{"formula": "Nb_2 cluster supported on a WSe₂ monolayer", "case": "lowest form found, unreacted with the surface", "xc": "r2SCAN+rVV10", "remark": "this method missed its lab check", "energy per atom to break the cluster up completely into isolated adatoms on the surface [eV]": 0.99, "binding energy of one atom to the rest of the adsorbed cluster, relative to an isolated adatom (positive if bound) [eV]": 1.98, "formation energy per atom relative to the bulk metal [eV]": 4.08, "per-atom atomization energy of the supported cluster, to free atoms and the bare surface [eV]": 2.67}
{"formula": "CHCHCHC* + O* → CCHCHC* + OH* on Ru(10-11)", "xc": "RPBE//rev-vdW-DF2", "remark": "not checked against measurements", "reaction energy relative to isolated adsorbed species, without coadsorbate interactions [eV]": 0.22}
{"formula": "aluminum", "case": "defect pair of a substitutional W dopant and a lattice vacancy, in the lowest form on its migration path", "xc": "DFT (PBEsol)", "remark": "this method missed its lab check", "defect relaxation volume [Å³]": -11.1}
{"formula": "monoclinic zirconia", "case": "Pb-on-Zr substitution, charge 0, atom: O with 1 Pb at 2.17 Å and 3 Zr at 2.18 to 2.27 Å, 2.2 Å from the defect", "xc": "PBEsol ΔSCF on r2SCAN geometries", "remark": "such values missed their lab check", "ΔE_B(O 1s) relative to the same site in the perfect lattice [eV]": 0.03, "O 1s BE shift referenced to the mean over O sites in the pristine host [eV]": 0.25}
{"formula": "an extra Ga atom in amorphous Si4O5N2", "case": "mean over cells' lowest sites", "xc": "PBEsol on r2SCAN geometries", "remark": "not checked against measurements; a learned potential made the glass; charge or spin leaves the guest in some cells; inside a band", "E(+3/+2) - E_VBM [eV]": -0.21}
{"formula": "antipolar Pbca phase of HfO₂ with 18.8% Ce substitution on the cation sublattice", "case": "stress-free, one quasi-random Hf26Ce6O64 cell", "xc": "DFT (LDA)", "remark": "not checked against measurements", "computed band gap (counting any defect levels) [eV]": 2.11}
{"formula": "amorphous-phase InGaZnO₄", "case": "O atom (bonded to 2 Ga and 2 Zn; 3.41 Å from the defect) at an O vacancy (charge 0; the missing O was bonded to 2 Ga and 1 Zn; nearest metals Ga at 1.3 Å, Zn at 1.9 Å, Ga at 2.5 Å, Ga at 3.1 Å and Zn at 3.4 Å)", "xc": "DFT (r2SCAN)", "remark": "not checked against measurements; a learned potential made the glass; with the core hole its sign may differ", "initial-state O 1s binding energy relative to the average for oxygen in the defect-free film [eV]": 0.88, "O 1s binding energy shift in the initial-state approximation, relative to the same atom without the defect [eV]": 0.18}
{"formula": "vitreous ZrSiO₄", "case": "reaction Zr-O + H2O → Zr-OH + H-O of one molecule with one Zr-O bond, at one 2.07 Å bond picked for a low transition state, with the attacked Zr bonded to 5 O, and the leaving O to 3 Zr at angles of 99° and 155° to the bond", "xc": "r2SCAN on r2SCAN+rVV10 geometries", "remark": "not checked against measurements; a learned potential made the glass; other bonds change too; the search is unsure in glasses with a metal", "initial-state energy (molecule next to the bond) referenced to the free gas and the bare glass [eV]": -1.15}
{"formula": "near-interfacial N-centered dangling bond (back-bond atoms: 2 Si) in a nitrided-SiO₂-on-Si(001) structure", "case": "1.9 Å into the amorphous SiO2 from interface 2, total charge -1, reaction: N-H → bare N + H in a nearby bond", "xc": "hybrid DFT (HSE06)", "remark": "one path at one site in one model; not checked against measurements", "energy of the transition state relative to the neutral passivated site alone and an electron at the conduction edge of Si [eV]": 3.56}
{"formula": "amorphous-phase Ga₂O₃", "case": "O atom (bonded to 3 Ga; 2.82 Å from the defect) (the lower in coupling of 2 such) at an O vacancy (charge 0; the missing O was bonded to 3 Ga; nearest metals Ga at 1.4 Å, Ga at 1.6 Å, Ga at 2.1 Å, Ga at 3.0 Å and Ga at 3.4 Å)", "xc": "LAK on r2SCAN geometries", "remark": "such values missed their lab check; a learned potential made the glass", "NQCC C_Q for ¹⁷O [MHz]": 5.39}
{"formula": "ceria (CeO₂)", "case": "In-on-Ce substitution, in the growth that favours it most, with chemical potentials relative to the elements of -2.98 eV for In and -8.97 eV for Ce", "xc": "r2SCAN with HSE06 band edges", "remark": "not checked against measurements", "charge-state +2 formation energy (E_F at the VB maximum) [eV]": 0.43, "charge-state +1 formation energy (E_F at the VB maximum) [eV]": 1.26, "charge-state 0 formation energy (E_F at the VB maximum) [eV]": 2.88, "charge-state -1 formation energy (E_F at the VB maximum) [eV]": 3.59, "formation energy with the Fermi level at midgap [eV]": 1.78}
{"formula": "bixbyite In2O3", "sg": "Ia-3", "case": "Mg on In's site next to a vacancy of O, charge +2, spin 1/2, on the In site with 6 O at a mean 2.19 Å, about C1 symmetry, nucleus: Mg with 5 O at 1.99 to 2.10 Å, part of the defect, 2.03 Å from the atom with the most spin", "xc": "DD-PBE0 on HSE06 geometries", "remark": "the isotropic part lacks core polarization", "isotropic HFCC of magnesium-25 [MHz]": 5.22, "dipolar hyperfine constant b(²⁵Mg) with A∥ = a + 2b [MHz]": -0.18}
{"formula": "the gas-phase dissociative electron attachment e⁻ + V(NEtMe)3 → V(NEtMe)2 + NEtMe⁻", "xc": "B2GP-PLYP-D3(BJ)//ωB97X-D3(BJ)", "remark": "not checked against measurements", "reaction threshold energy from thermochemistry at 0 K [eV]": 2.63}
{"formula": "the reaction NH* + O* → OH* + N* on Si-terminated NiSi2(111)", "xc": "harmonic transition-state theory on RPBE//rev-vdW-DF2", "remark": "a lower minimum lies just before the saddle", "log10 of the forward rate coefficient in s⁻¹ per surface site at 200 °C, for unit coverages of the reactants": 13.0, "log10 of the forward rate coefficient in s⁻¹ per surface site at 300 °C, for unit coverages of the reactants": 13.1, "log10 of the forward rate coefficient in s⁻¹ per surface site at 400 °C, for unit coverages of the reactants": 13.1}
{"formula": "amorphous In-Zn-O with In:Zn = 1:5", "case": "Zn atom (bonded to 4 O; 2.89 Å from the defect) at interstitial H (charge +1; as a hydroxyl; nearest metals Zn at 2.3 Å, Zn at 2.4 Å, Zn at 2.4 Å, Zn at 2.5 Å and Zn at 2.9 Å)", "xc": "DFT (r2SCAN)", "remark": "not checked against measurements; a learned potential made the glass; includes a lasting rearrangement of the glass; without the cell's charged background, about 0.2 eV higher per unit of positive charge; with the core hole its sign may differ", "initial-state Zn 1s binding energy relative to the average for zinc in the defect-free film [eV]": 0.20, "Zn 1s binding energy shift in the initial-state approximation, relative to the same atom without the defect [eV]": -0.21}
{"formula": "hafnium monosilicide", "sg": "Pnma", "case": "(201) surface, outer planes as cut: Si/HfSi/Hf/Hf at depths of 0.0/0.6/1.2/1.4 Å, axes: 6.9 × 3.8 × 5.2 Å", "xc": "RPBE//rev-vdW-DF2", "remark": "not checked against measurements", "surface energy γ [J m-2]": 2.05}
{"formula": "amorphous Al2O3 with 7.2 F per nm²", "case": "Cl atom (bonded to Hf; one of 4 alike) of intact adsorbed HfCl4, coverage 0.90 per nm²", "xc": "r2SCAN+rVV10", "remark": "one small patch, and a learned potential made the glass; the surface is metastable, as it has a lower form; at best metastable, as a reacted form is lower", "d_Cl-Hf [angstrom]": 2.34, "height relative to the topmost heavy atom of the surface before adsorption [angstrom]": 0.3}
{"formula": "an isolated pair of neutral Na and Pb atoms", "case": "lowest electronic state found, head-on collision, by centre-of-mass energy", "xc": "scalar-relativistic MP2", "remark": "not checked against measurements; lacks spin-orbit coupling, which matters here", "classical turning point at 1 eV [angstrom]": 2.088, "classical turning point at 3 eV [angstrom]": 1.903, "classical turning point at 10 eV [angstrom]": 1.612, "classical turning point at 30 eV [angstrom]": 1.328, "classical turning point at 100 eV [angstrom]": 1.043}
{"formula": "gas-phase reaction TiF(OH)3 → TiF(OH)2 + OH", "xc": "CCSD(T)//PBE0-D3(BJ)", "remark": "not checked against measurements", "reaction enthalpy for bond cleavage at 298 K [kJ/mol]": 441.9}
{"formula": "initially bare monoclinic HfO2(-111), after replacing 0.8 O per nm² by 2 Br each", "case": "reaction O(surface) + Br2(g) → 2 Br(surface) + 1/2 O2(g), 1.31 nm² cell", "xc": "HSE06//r2SCAN+rVV10", "remark": "not checked against measurements", "mean differential reaction energy over the range from zero to this coverage [eV]": -0.54}
{"formula": "gaseous InMe(O2CH)", "case": "name: (formato)(methyl)indium", "xc": "binary-encounter-Bethe (BEB) theory on Hartree-Fock orbitals with an ωB97M-V threshold", "remark": "not checked against measurements", "electron-impact TICS at 50 eV [Å²]": 10.1, "electron-impact TICS at 70 eV [Å²]": 11.0, "electron-impact TICS at 100 eV [Å²]": 11.1, "electron-impact TICS at 200 eV [Å²]": 9.36, "electron-impact TICS at 500 eV [Å²]": 5.84, "electron-impact TICS at 1000 eV [Å²]": 3.64}
{"formula": "BuNH2 adsorbed on β-Si3N4(0001) with 6.0 NH2 and 6.0 NH per nm²", "case": "coverage 0.67 per nm², intact", "xc": "r2SCAN+rVV10", "remark": "not checked against measurements", "adsorption energy (negative if bound) [eV]": -0.52}
{"formula": "ZrO₂, tetragonal, S.G. P42/nmc, 6.25% of cation sites occupied by Si", "case": "clamped to the polar phase's (111) plane at -2% biaxial strain, in its own lowest orientation, one quasi-random Zr30Si2O64 cell", "xc": "DFT (LDA)", "remark": "not checked against measurements", "shortest edge length of the pseudo-cubic unit cell [angstrom]": 5.003, "second-longest pseudocubic lattice parameter [angstrom]": 5.004, "longest pseudocubic lattice constant [angstrom]": 5.158}
{"formula": "the reaction Al(CH3CH(CH2)CH3)3* + TiCpCl3* → Al(CH3CH(CH2)CH3)3Cl* + TiCpCl2* on Al-terminated Al3Ti(110)", "xc": "optB88-vdW//rev-vdW-DF2", "remark": "this method puts whole depositions too far uphill", "reaction energy relative to isolated adsorbed species, without coadsorbate interactions [eV]": -0.95}
{"formula": "gas-phase reaction W(OiPr)5 → WH(OiPr)4 + Me2CO", "xc": "r2SCAN-D4//PBE0-D3(BJ)", "remark": "not checked against measurements", "298 K reaction enthalpy [kJ/mol]": 166.3}
{"formula": "CoSi₂(111) (bare, Si-Co-Si termination)", "case": "Si atom (in Cl2Si; bonded to 2 Cl, and to Co and Si of the surface) of reacted SiHCl3 (split into Cl2Si (on Co and Si), H (on Si) and Cl (on Co and Si)), coverage 0.91 per nm²", "xc": "r2SCAN ΔSCF on r2SCAN+rVV10 geometries", "remark": "its lab check passed, but had no case like this; other products may be lower", "Si 2p3/2 binding energy (referenced to the Fermi level, calibrated to one measured line) [eV]": 101.26, "Si 2p3/2 BE shift from the substrate signal [eV]": 1.87, "Si 2p3/2 initial-state shift vs. the substrate line [eV]": 1.53, "Si 2p3/2 final-state shift vs. the substrate line [eV]": 0.34}
{"formula": "iridium", "sg": "Fm-3m", "case": "interstitial He atom, another low site, He next to 3 Ir, 1.62 Å from the nearest ideal Ir site", "xc": "DFT (r2SCAN)", "remark": "rough, from a coarse k-mesh", "defect relaxation volume [Å³]": 7.5}
{"formula": "hydroxylated α-cristobalite SiO₂(101) (4.9 OH/nm², single silanols)", "case": "etch step (*O)3Sn(OH) + HCl(g) → (*O)3SnCl + H2O(g) (HCl replacing OH; Sn in place of the reacting Si atom), 1.63 nm² cell", "xc": "r2SCAN+rVV10", "shift in the out-of-plane dipole per cell relative to the pre-step surface (positive toward vacuum, after reaction and loss of any volatile product) [e Å]": 0.12}
{"formula": "Mo(110) (clean surface)", "case": "C atom (bonded to 2 H, N and C; one of 3 alike) of intact adsorbed NEt3, coverage 0.89 per nm²", "xc": "RPBE ΔSCF on r2SCAN+rVV10 geometries", "remark": "not checked against measurements", "core-level C 1s binding-energy shift (relative to C bonded to 2 H, N and C in gaseous NEt3, after adding the adsorbate-free surface's work function) [eV]": -0.76}
{"formula": "gaseous HfCl2(NH2)⁺", "case": "singlet, cation of: amidodichlorohafnium", "xc": "ωB97X-D3(BJ)", "energy of zero-point vibrations [eV]": 0.757, "harmonic wavenumber of the lowest-frequency vibration [cm^-1]": 72, "harmonic wavenumber of the highest-frequency mode [cm^-1]": 3593}
{"formula": "amorphous In-Ga-Zn-O (In:Ga:Zn = 1:2:1)", "case": "O atom (neighbours Ga at 1.89 Å (which has 4 O), Ga at 1.89 Å (4 O), Ga at 1.98 Å (5 O)), defect-free, quenched sample 3, 1 eV broadening, energy scale calibrated to ZnO's measured peak", "xc": "r2SCAN with a full core hole", "remark": "such values missed their lab check; a learned potential made the glass", "O K-edge absorption onset at a cross section of 0.25 Mb [eV]": 532.83, "E_centroid (O K-edge XAS, 528–548 eV) [eV]": 539.09, "energy position of peak 1 of 3 in the O K-edge X-ray absorption near-edge structure [eV]": 534.8, "O K-edge photoabsorption peak location (no. 2 of 3) [eV]": 540.3, "E_peak (O K-edge absorption, peak 3 of 3) [eV]": 544.5}
{"formula": "isolated Mo adatom on W(110) whose top layer contains Al at a fraction of 1/4", "xc": "r2SCAN+rVV10", "remark": "the added element's arrangement is assumed", "nearest-neighbour distance to W at the preferred adsorption site [angstrom]": 2.45, "adatom height at the lowest-energy site, relative to the outermost atom of the clean surface [angstrom]": 1.62, "Bader charge at the most stable site [e]": -0.25, "magnitude of the adatom's Hirshfeld magnetic moment (spin only) at the lowest-energy site [μ_B]": 0.00}